When a vacancy of Ge next to interstitial H in α-quartz GeO2 (P3121) (charge 0, spin 1/2, about C1 symmetry, nucleus: H with 1 O at 0.97 Å, part of the defect, 2.2 Å from the atom with the most spin) is calculated with HSE06, the ¹H A-tensor principal component of least magnitude is -5.14 MHz, the ¹H A-tensor principal component of second-largest magnitude is -6.25 MHz and the strongest principal component of the ¹H hyperfine interaction is 12.4 MHz.